Simulation summary

RPBE on rescaled r2SCAN geometries gives a neutral Ti vacancy in Ti3SiC2 in P63/mmc (the lowest of the inequivalent Ti sites, reconstructed, with one Si atom moved from its own site to a site of Ti, removed Ti referred to the pure element) (remark: not checked against measurements) a formation energy of 4.64 eV.
r2SCAN meta-GGA gives the Se_Si–Te_Si pair in c-silicon (in the q = +2 charge state) (remark: such values missed their lab check; one k-point can split like atoms by about 0.3 eV; the frozen core may make Si's shifts 10 to 20% too large) an initial-state Si 2p core-level binding-energy shift relative to the perfect crystal, averaged over 3 atoms 2.8 Å from the defect center of 1.29 eV, an initial-state Si 2p core-level binding-energy shift relative to the perfect crystal, averaged over 3 atoms 3.7 Å from the defect center of 1.09 eV, an initial-state Si 2p core-level binding-energy shift relative to the perfect crystal, averaged over 3 atoms 3.9 Å from the defect center of 0.64 eV, an initial-state Si 2p core-level binding-energy shift relative to the perfect crystal, averaged over 3 atoms 4.3 Å from the defect center of 0.47 eV and an initial-state Si 2p core-level binding-energy shift relative to the perfect crystal, averaged over 3 atoms 4.9 Å from the defect center of 0.45 eV.
ωB97M-V/SMD//B3LYP-D4 gives the aqueous cleavage of the In-O bond of In(OH)₂(H₂O)-OSn(OH)₃ (a cluster model of an oxide of In, Ga, Zn or Sn, such as IGZO or ITO) by OH⁻ (hydrolysis in 1 M etchant with 3 extra explicit solvent waters) (remark: this method missed its lab check; the metal has fewer neighbors than in many solids, so may react far more easily than its film; the metal may hold too few waters; ωB97M-V's barriers on metals are below measured ones; forms with a further bridge, which can be much lower, were left out) a gas-phase electronic contribution to the activation free energy at 25 °C of 5.5 kJ/mol, a contribution of implicit solvation to the free energy of activation at 25 °C of 31.9 kJ/mol, a ΔZPE‡ at 25 °C of -0.5 kJ/mol, a ΔH‡_thermal (25 °C, excl. ZPE) of -4.2 kJ/mol and an activation entropy term −TΔS‡ at 25 °C of 8.2 kJ/mol.
optB88-vdW//rev-vdW-DF2 gives the Langmuir–Hinshelwood reaction of Ta(CH₃O)₅* with H* yielding Ta(CH₃O)₄* and CH₃OH* on N-terminated epsilon-TaN(101̄1) (remark: this method puts whole depositions too far uphill) a reaction energy for separately adsorbed reactants and products of 0.51 eV.